Calculated properties

Q: What does r²SCAN+rVV10 give for Cr3C (010) (Pnma) on AgCoO2 (0001) (P63/mmc) (remark: this method failed a lab check: work of separation)?
A: The work of separation W_sep is 3.24 J/m^2.

Q: What does r²SCAN+rVV10 give for Cu (111) on top of SrMoO4 (112)?
A: The interfacial separation is 1.52 angstrom.

Q: What does r²SCAN with hybrid band edges give for a-Ge0.6Al0.4O1.1N0.47/4H-SiC (remark: a learned potential made the glass; this method failed a lab check: barrier for electrons)?
A: The electron tunneling barrier is -0.175 eV.

Q: What does r²SCAN with HSE06 band edges give for the MoSi2/InGaP2 (001) interface (remark: this method failed a lab check: a barrier's change between two contacts on one III–V crystal; this method failed a lab check: a barrier's change between two nitrides or other such compounds on Si or Ge)?
A: The barrier height Φ_Bn is 0.89 eV and the barrier height Φ_Bp is 0.84 eV.

Task: estimate the HSE06 result for WSi2(110) film on Si(111) substrate, Ni on the W site at the interface (1.95×10¹⁴ atoms/cm²) (remark: another sort of site lies lower; the contact is strongly strained; a lone dopant may differ; an idealized interface; the same calculation in r2SCAN failed its lab check).
Answer: energy with respect to the main interfacial site when replacing silicon in the first atomic layer of WSi2 -1.02 eV, energy at the W site in the second atomic layer of WSi2 relative to the main interface site 0.00 eV and ΔE (substituting for W in bulk WSi2, relative to the main interface site) 1.08 eV

Q: What does r²SCAN give for a solid solution of chlorine in rhodium at a temperature of 650 K?
A: The free energy of grain boundary segregation is -1.440 eV, the segregation energy at the most favorable site is -1.593 eV and the lattice volume expansion per solute atom is 4.217 Å^3.

Q: What does r²SCAN+rVV10 give for Co(0001) on NbO(110) (niobium monoxide structure)?
A: The interfacial separation is 1.92 angstrom.

Task: estimate the r²SCAN with HSE06 band edges result for the Lu/4H-SiC (000-1) interface (remark: this method failed its lab check).
Answer: barrier height Φ_Bn 1.44 eV and barrier height Φ_Bp 1.69 eV

Q: What does r²SCAN+rVV10 give for MgF2 (100) (P42/mnm) on HgCdO2 (11-1) (C2/m)?
A: The work of separation W_sep is 0.54 J/m^2, the shortest film–substrate distance is 2.05 angstrom and the interface dipole potential step ΔV is 1.16 eV.

Q: What does HSE06 with spin–orbit coupling give for the junction between Si and Si1−xGex (x = 0.375) on Si0.625Ge0.375(001)?
A: The conduction band offset ΔE_c (positive if lower in Si) is 0.317 eV, the valence band offset ΔE_v (positive if lower in Si0.625Ge0.375) is -0.202 eV, the theoretical bandgap of Si is 0.875 eV and the theoretical bandgap of Si0.625Ge0.375 is 0.990 eV.

Q: What does r²SCAN give for the Hf2Ga3/Si (111) interface?
A: The interfacial energy σ is 0.82 J/m^2.

Task: estimate the r²SCAN+rVV10 result for NiAl (110) (Pm-3m) on Ba3P4 (010) (Fdd2) (remark: this method failed a lab check: work of separation).
Answer: work of separation W_sep 1.11 J/m^2

Task: estimate the r²SCAN+rVV10 result for SnO (001) (P4/nmm) on YOF (0001) (R-3m).
Answer: work of separation W_sep 0.23 J/m^2, shortest film–substrate distance 3.17 angstrom and interface dipole potential step ΔV 0.11 eV

Task: estimate the r²SCAN+rVV10 result for Al3Sc (111) on top of LiGaO2 (010) (remark: this method failed its lab check).
Answer: work of separation W_sep 1.72 J/m^2, W_adh (upper limit 2 × metal surface energy) 1.72 J/m^2 and θ_c 82 degrees

Q: What does r²SCAN with HSE06 band edges give for the RuAl/4H-SiC (000-1) interface (remark: this method failed its lab check)?
A: The barrier height Φ_Bn is 2.12 eV and the barrier height Φ_Bp is 1.02 eV.

Q: What does r²SCAN give for the Ti2Ga3/BeTe (001) interface?
A: The interfacial energy σ is 0.92 J/m^2.

Task: estimate the r²SCAN result for the Ni2Si/Si (111) interface, with In segregation.
Answer: interfacial energy σ 0.64 J/m^2

Task: estimate the HSE06 result for Si in place of Ga at the interface of Pd(001) on GaN(0001) (1.42×10¹⁴ per cm²) (remark: the reference site may not be converged; a lone dopant may differ; an idealized interface; the same calculation in r2SCAN failed its lab check on Si and Ge).
Answer: ΔE_seg (GaN bulk → interface) -1.47 eV

Task: estimate the r²SCAN+rVV10 result for Ni (111) on top of CaO (001).
Answer: interfacial separation 2.45 angstrom

Q: What does r²SCAN+rVV10 give for Im-3m K(110) on F-43m HfPdSn(110) (remark: this method failed a lab check: work of separation)?
A: The work of separation W_sep is 1.10 J/m^2.

Task: estimate the r²SCAN+rVV10 result for SrF2 (111) (Fm-3m) on Fe (111) (Im-3m) (remark: this method missed its lab check).
Answer: film ε_∞,zz (z along the surface normal) 2.18

Q: What does HSE06 with spin–orbit coupling give for the junction between InxGa1−xAs (x = 0.5) and GaAs1−xSbx (x = 0.5625) on InP(001)?
A: The conduction band offset ΔE_c (positive if lower in In0.5Ga0.5As) is 0.470 eV, the valence band offset ΔE_v (positive if lower in GaAs0.4375Sb0.5625) is -0.429 eV, the theoretical bandgap of In0.5Ga0.5As is 0.652 eV and the theoretical bandgap of GaAs0.4375Sb0.5625 is 0.693 eV.

Task: estimate the r²SCAN+rVV10 result for BiCuS2 (001) (Pnma) on InSbS3 (001) (Pnma).
Answer: work of separation W_sep 0.24 J/m^2, shortest film–substrate distance 2.45 angstrom and interface dipole potential step ΔV 0.15 eV

Task: estimate the r²SCAN with HSE06 band edges result for the HfNi2Ga/Ga2AsP (110) interface (remark: this method failed its lab check).
Answer: barrier height Φ_Bn 0.99 eV and barrier height Φ_Bp 0.82 eV